Calculated properties

orthorhombic Au2Pd2Ti3Zr5 [Imm2, No. 44] | r2SCAN meta-GGA | calculated VBM–CBM gap: 0.00 eV
monoclinic In3Rh7 [C2/m, No. 12] | r2SCAN+D3(BJ)+SOC | DOS within ~0.2 eV of E_F: 0.980 states/eV per atom
tetragonal GeMoO8Y2 [I-4, No. 82] | DFT (PBEsol) | mean high-frequency relative permittivity: 4.830 | directionally averaged long-wavelength refractive index: 2.198
tetragonal CoNiPt4 (101) [P4/mmm, No. 123], 10.5 Å thick | DFT (PBEsol) | vacuum work function: 5.15 eV
triclinic AsCdPSn [P1, No. 1], Bi substituting for P (Bi_P), 1 of 10 replaced | DFT (PBEsol) | substitution energy E_sub: 0.69 eV
tetragonal Au3Hf2Rh (110) [P4mm, No. 99], 4.9 Å thick | r2SCAN meta-GGA | vacuum work function: 4.42 eV
monoclinic Co2Ni2Ru3 (010) [Cm, No. 8], 3.9 Å thick | r2SCAN meta-GGA (remark: doubtful: it includes the strain energy of another functional's geometry) | surface energy per unit area: 2.56 J m⁻²
orthorhombic Cl4Cu2KLi (001) [I222, No. 23], 4.0 Å thick | mBEEF (remark: doubtful: the result may owe much to the strain of another method's geometry) | valence band maximum below the vacuum level: 5.65 eV